Q: What does one-shot HSE06 on r2SCAN+rVV10 orbitals and geometries give for a free-standing (101) film of 8 cation layers cut from polar orthorhombic (Pca21) Hf0.5Zr0.5O2 (polar axis c, Hf and Zr in alternate planes, 1×2 cell, with 3 × (OH⁻ added on the positive face and H⁺ added on the negative face) per 74 Å² cell) (remark: not checked against measurements; sensitive to the arrangement of H)?
A: The IP − IP_bare (each from the bulk valence band edge and averaged over both faces) is -0.73 eV.

Task: estimate the one-shot HSE06 on r2SCAN+rVV10 orbitals and geometries result for a free-standing (011) slab of monoclinic (P21/c) ZrO2 with 8 cation layers (with 1 adsorbed HCl per face in a 38 Å² surface unit cell) (remark: not checked against measurements; sensitive to the arrangement of H).
Answer: IP − IP_bare (each from the bulk valence band edge and averaged over both faces) 1.71 eV